Within DFT-PBEsol, KScSSe in R3m is found to have a harmonic mean of the directional hole effective masses of 0.413 m_0, a G$_{H}$ of 30.88 GPa, a Young's modulus E in the Hill approximation of 76.51 GPa, an elastic stiffness coefficient c$_{11}$ of 95.00 GPa and an elastic stiffness coefficient c$_{12}$ of 26.35 GPa.
Ag$_{7}$Cu in P4/mmm (+2% biaxial strain parallel to (110), zero out-of-plane strain) was studied in EAM (force field), where its E$_{strained}$ − E$_{unstrained}$ equals 8.884 meV/atom and its average in-plane stress (σ$_{xx}$ + σ$_{yy}$)/2 (tensile > 0) equals 4.129 GPa.
YVO$_{4}$ (yttrium orthovanadate) in I4$_{1}$/amd ((100) biaxial strain, ε = -2%) was studied in hybrid DFT (HSE06), where its lattice constant c equals 6.144 Å, its density equals 4.383 g/cm^3, its average nearest-neighbour interatomic distance equals 1.783 Å, its smallest first-neighbour distance of vanadium equals 1.688 Å, its longest V bond length in the first coordination shell equals 1.692 Å and its strain perpendicular to the (100) plane equals 1.124 %. Experiment gives unstrained YVO4 (I41/amd) a density of 4.23 g/cm³ (single crystal, 300 K). Experiment gives unstrained YVO4 (zircon, I41/amd) a = 7.133, c = 6.291 Å (single crystal).
Within hybrid DFT (HSE06), LiNi$_{4}$Sb$_{2}$ in R$\bar{3}$m is found to have a V/N of 15.2 A^3/atom.
Within SevenNet-l3i5 (machine-learned potential), V$_{2}$Os in P$\bar{3}$m1 is found to have an elastic stiffness coefficient c$_{44}$ of 26.52 GPa, a Voigt-Reuss-Hill Poisson ratio ν$_{VRH}$ of 0.398, a longitudinal sound speed in the polycrystalline material of 4.973 km s⁻¹, a polycrystalline shear wave velocity of 2.049 km s⁻¹ and a Θ$_{D}$ (elastic) of 289.5 K.
Within SevenNet-l3i5 (machine-learned potential), InAlSe2 in C2/c (remark: doubtful: it relaxed to a cell whose proportions differ from the given one's by over 8%) is found to have a bulk elastic modulus of 14 GPa.
Within hybrid DFT (HSE06), zinc-blende BeSe in F-43m (-3% biaxial strain in the (111) plane, other dimensions held) is found to have a computed VBM–CBM gap of 3.23 eV. When unstrained BeSe (F-43m) is measured, the band gap is 4.2 eV.
CuNi$_{2}$InSb in P3m1 was studied in PET-OMat-S (machine-learned potential), where its min. optical phonon freq. at Γ (imag. as negative) equals 88.56 1/cm.
Within r2SCAN+D3(BJ), Ga$_{2}$SiSe in I$\bar{4}$2d is found to have a harmonic mean of the directional hole effective masses of 0.203 m_0 and a median energy of optical excitations of 3.922 eV.
Li$_{8}$SF$_{6}$ in R$\bar{3}$ was studied in DFT (r2SCAN), where its ΔH$_{f}$ equals -2.78 eV atom⁻¹.
Within DFT (r2SCAN), Zn6SSe2Te3 in Pmm2 is found to have a polycrystalline shear wave velocity of 2.285 km s⁻¹ and a Θ$_{D}$ (elastic) of 259.6 K.
TaMo$_{3}$Se$_{6}$Te$_{2}$ in Cm (under uniaxial strain of -2% in the [100] direction) was studied in HSE06+D3(BJ), where its computed VBM–CBM gap equals 0.00 eV.